[PET-OMat-S (machine-learned potential)] HfPtCuIn in F-43m, (110) surface, 6.8 Å film: surface energy γ = 1.32 J m-2
[HSE06] GeNiSr2(11-20) in R3m, rhombohedral, 6.3 Å film (remark: doubtful: it includes the strain energy of another functional's geometry): surface energy γ = 0.68 J m-2
[LDA] PdTa5(110) in P4/mmm, tetragonal, 9.3 Å film (remark: doubtful: it includes the strain energy of another functional's geometry): surface energy γ = 2.81 J m-2
[HSE06] BaCuSi(001) in P213, cubic, 6.5 Å film (remark: doubtful: it includes the strain energy of another functional's geometry): surface energy γ = 0.69 J m-2
[r2SCAN] AuIn2Ni(11-20) in P-3m1, trigonal, 4.2 Å film: surface energy γ = 0.99 J m-2
[TM] YTaN2O in Pnma, (110) surface, 9.2 Å film (remark: doubtful: it includes the strain energy of another functional's geometry): surface energy γ = 2.08 J m-2
[r²SCAN+rVV10] WCr5 in C2/m, (100) surface, 8.6 Å film: surface energy γ = 4.06 J m-2
[PBEsol] Al2IrSc(001) in Cmcm, orthorhombic, 14.0 Å film: surface energy γ = 1.76 J m-2
[r2SCAN] Ni5PPt6(001) in Immm, orthorhombic, 17.2 Å film: surface energy γ = 2.03 J m-2
[SevenNet-0+D3(BJ) (machine-learned potential)] Cs2AsF5 in I4mm, (100) surface, 9.9 Å film: surface energy γ = 0.27 J m-2
[r²SCAN+D3(BJ)-ATM+SOC] In2Mg6N(111) in Fm-3m, cubic, 20.4 Å film: surface energy γ = 0.77 J m-2
[PBEsol] Mo3W4(110) in C2/m, monoclinic, 4.3 Å film: surface energy γ = 3.54 J m-2
[LDA] HfSi2C3 in Imm2, (100) surface, 9.6 Å film (remark: doubtful: it includes the strain energy of another functional's geometry): surface energy γ = 2.17 J m-2
[BEEF-vdW] AsCu2GaSe4(100) in I-42m, tetragonal, 5.7 Å film (remark: doubtful: it includes the strain energy of another functional's geometry): surface energy γ = 0.42 J m-2
[PBEsol] Cu7In6(10-11) in R-3m, rhombohedral, 8.9 Å film: surface energy γ = 0.80 J m-2
[PBEsol+SOC] TaMoFe4 in P-3m1, (10-10) surface, 4.0 Å film: surface energy γ = 3.32 J m-2
[r2SCAN] LaTaO4 in I41/a, (001) surface, 11.5 Å film: surface energy γ = 0.84 J m-2
[SevenNet-l3i5 (machine-learned potential)] CuAlF6 in R-3, (11-20) surface, 9.7 Å film: surface energy γ = 0.42 J m-2
[PET-OMat-S (machine-learned potential)] FeRu2Ta(110) in Fm-3m, cubic, 8.6 Å film: surface energy γ = 2.39 J m-2
[SCAN+rVV10] chromium disilicide(010) in Fddd, orthorhombic, 9.5 Å film (remark: doubtful: it includes the strain energy of another functional's geometry): surface energy γ = 2.10 J m-2
[r2SCAN] AlCu2FeO4(10-10) in P-3m1, trigonal, 12.2 Å film: surface energy γ = 0.86 J m-2
[HSE06] Pd5Pt4Zn4(110) in I4/m, tetragonal, 6.8 Å film (remark: doubtful: it includes the strain energy of another functional's geometry): surface energy γ = 1.74 J m-2
[r²SCAN+D3(BJ)] As5PSc6(010) in C2/m, monoclinic, 17.1 Å film: surface energy γ = 1.71 J m-2
[PET-OMat-S (machine-learned potential)] Co3Fe5NiPt(110) in P4mm, tetragonal, 5.8 Å film: surface energy γ = 2.24 J m-2
[PET-MAD-S 1.6 (machine-learned potential)] AuNbTi(001) in P4/nmm, tetragonal, 9.2 Å film: surface energy γ = 1.41 J m-2
[MACE-MPA-0 (machine-learned potential)] Ge6TaV2(001) in C222, orthorhombic, 19.8 Å film: surface energy γ = 1.13 J m-2
[PBEsol] AuC2Li(11-20) in P-6m2, hexagonal, 13.1 Å film: surface energy γ = 0.29 J m-2
[PET-MAD-S 1.6 (machine-learned potential)] Nb2RuSi2(100) in P4/mbm, tetragonal, 9.1 Å film: surface energy γ = 2.71 J m-2
[r²SCAN+SOC] AuBa2(110) in Fd-3m, cubic, 11.6 Å film (remark: doubtful: it includes the strain energy of another functional's geometry): surface energy γ = 0.45 J m-2
[r2SCAN] gallium diiodide(100) in C2, monoclinic, 20.6 Å film: surface energy γ = 0.06 J m-2
[PBEsol] Nb6Ti2Zr(010) in C2/m, monoclinic, 9.2 Å film: surface energy γ = 2.06 J m-2
[PET-OMat-S (machine-learned potential)] RuTi4(11-20) in R-3m, rhombohedral, 4.4 Å film: surface energy γ = 1.83 J m-2